Relaxed structures from a DFT study of the reaction SiMe3(NMe2) → SiMe3* + NMe2* (dissociative adsorption) on bare Ir(111)

They can include metastable forms and reference structures, such as a clean host or a free molecule. Learned potentials proposed many of the starting structures, and made any amorphous part.

A slab (C5H15Ir64NSi), relaxed in r2SCAN+rVV10 with the first 32 atoms held:
86
Lattice="10.8437 0 0 -5.4218 9.3909 0 0 0 25" pbc="T T F"
Ir 0 1.565 6
Ir 2.711 1.565 6
Ir 5.422 1.565 6
Ir 8.133 1.565 6
Ir -1.356 3.913 6
Ir 1.356 3.913 6
Ir 4.066 3.913 6
Ir 6.777 3.913 6
Ir -2.711 6.261 6
Ir 0 6.261 6
Ir 2.711 6.261 6
Ir 5.422 6.261 6
Ir -4.066 8.608 6
Ir -1.356 8.608 6
Ir 1.356 8.608 6
Ir 4.066 8.608 6
Ir 1.356 0.783 8.214
Ir 4.066 0.783 8.214
Ir 6.777 0.783 8.214
Ir 9.488 0.783 8.214
Ir 0 3.13 8.214
Ir 2.711 3.13 8.214
Ir 5.422 3.13 8.214
Ir 8.133 3.13 8.214
Ir -1.356 5.478 8.214
Ir 1.356 5.478 8.214
Ir 4.066 5.478 8.214
Ir 6.777 5.478 8.214
Ir -2.711 7.826 8.214
Ir 0 7.826 8.214
Ir 2.711 7.826 8.214
Ir 5.422 7.826 8.214
Ir 0.012 0.013 10.382
Ir 2.714 0.01 10.403
Ir 5.415 0.001 10.39
Ir 8.131 0 10.385
Ir -1.347 2.347 10.391
Ir 4.053 2.346 10.4
Ir 6.765 2.346 10.39
Ir 1.366 2.373 10.449
Ir 0.006 4.694 10.393
Ir 2.701 4.687 10.396
Ir 5.411 4.692 10.391
Ir 8.129 4.697 10.382
Ir -1.337 7.038 10.427
Ir 1.345 7.04 10.391
Ir 4.06 7.042 10.383
Ir -4.058 7.055 10.384
Ir -1.415 3.878 12.536
Ir 2.77 6.293 12.532
Ir 8.126 1.546 12.566
Ir -0.008 1.553 12.567
Ir 5.435 1.566 12.567
Ir 4.075 3.912 12.567
Ir 6.761 3.916 12.565
Ir -2.722 6.26 12.562
Ir 5.437 6.263 12.564
Ir -4.076 8.595 12.564
Ir -1.339 8.591 12.569
Ir 1.361 8.619 12.562
Ir 4.076 8.616 12.562
Ir 2.728 1.548 12.694
Ir 1.324 3.942 12.705
Ir -0.003 6.23 12.674
N 0.653 5.152 14.363
H -1.143 4.035 14.715
H 2.524 6.153 14.679
Si 2.858 1.284 15.087
C 1.63 5.82 15.235
C -0.395 4.637 15.258
H 0.443 1.915 15.439
H -2.162 8.21 15.432
H -0.626 9.099 15.427
H 3.489 3.693 15.457
H 0.701 0.189 15.64
H 4.869 2.624 15.642
H -0.918 5.473 15.732
H 1.175 6.704 15.693
C -1.674 9.139 15.739
C 1.134 1.173 15.845
C 3.801 2.725 15.855
H 0.055 3.997 16.023
H 1.969 5.129 16.013
H -1.695 9.184 16.835
H 1.187 1.301 16.932
H 3.669 2.733 16.943
